| Formula | System | Theory | Remark | Result |
|---|---|---|---|---|
| gaseous AuCl(SMe2) | - | PBE0-D3(BJ) | - | Au-Cl distance (centre to ligand) 2.241 Å; Au-S distance (centre to ligand) 2.254 Å; intrinsic atomic orbital charge on the central Au 0.30 e; Bader charge on the central Au 0.21 e |
| amorphous Si3N4 with surface densities of 4.3 NH2 and 4.3 NH per nm² | reaction RuO4 → RuO4* (in which the surface's Si-N bond parts) at a full inhibitor layer of benzotriazole (bound by benzotriazole + NH2* → C6H4N3* + NH3; 3.4 per nm²), 1.16 nm² supercell | optB88-vdW//r2SCAN+rVV10 | not checked against measurements; a structure isn't fully relaxed; from a constrained structure, not a true saddle; its edge-sharing tetrahedra may be unusually reactive; one patch of a glass that a learned potential made; the slab has a lower form | transition-state energy (relative to the separated reactants) 2.81 eV; activation barrier (from the adsorbed state) 3.59 eV; shift of the transition-state energy by the inhibitor (inhibited less uninhibited surface, each at its best site) 2.62 eV |
| gaseous HfCp2F2⁺ | doublet, cation of: bis(cyclopentadienyl)difluorohafnium | ωB97X-D3(BJ) | - | shortest Hf-C distance (center to ligand) 2.456 Å; longest Hf-C distance (center to ligand) 2.641 Å; Hf-F distance (center to ligand) 1.908 Å; Cp-Hf-Cp angle 118 degrees; smallest Cp-Hf-F angle 106 degrees; largest Cp-Hf-F angle 112 degrees |
| single Al adatom on monolayer MoS2 under 1.5% of biaxial tension | - | transition-state theory on rev-vdW-DF2 with r2SCAN+rVV10's prefactor | the same calculation in r2SCAN+rVV10 missed its lab check on barriers | rate per path of hopping in the easiest direction (25 °C) 4.7e+08 s⁻¹; rate per path of hopping in the easiest direction (100 °C) 2.9e+09 s⁻¹; rate per path of hopping in the easiest direction (250 °C) 2.4e+10 s⁻¹; rate per path of hopping in the easiest direction (400 °C) 7.7e+10 s⁻¹ |